compound	space group	case	observed	theory	result
Sc3GaO	P63/mmc	-	-	SevenNet-l3i5 (machine-learned potential)	lowest optical phonon at the zone centre (negative if imaginary) -83.52 cm⁻¹
Y2NiGe	P2_1/m, no. 11	-	-	r2SCAN	lattice constant a 5.803 Å; lattice constant b 4.127 Å; lattice constant c 7.733 Å; density 5.904 g/cm³; mean distance to the nearest neighbour 2.725 Å; β of the conventional cell 110.1 °
Pt4Pd3Al	C2/m, no. 12	Ga substitutional on Al (Ga_Al), substitution level 1/4	-	PBEsol	substitution energy 1.0 eV
Li4CuNBr2	Immm	-	-	r2SCAN	formation energy -1.1 eV/atom
Ni	-	-	saturation moment per atom = 0.6 μB (bulk value)	LDA	net magnetic moment 0.6 μB/atom
RbBaHgBi	F-43m, no. 216	-	-	PBEsol	hole mass (harmonic mean over directions) 0.374 m_e; shear modulus (Hill average) 14.01 GPa; Young's modulus (Hill average) 34.93 GPa; elastic constant C11 37.11 GPa; elastic constant C12 15.85 GPa
Ta4AlSi(100) surface	I422, no. 97	6.2 Å slab	-	r²SCAN+SOC	density of states within about 0.2 eV of the Fermi level 1.114 states/eV per atom
Ti5Sn	-	(100) thin film, t ≈ 8 Å, outermost Ti atoms replaced with Hf	-	HSE06	work function 4.2 eV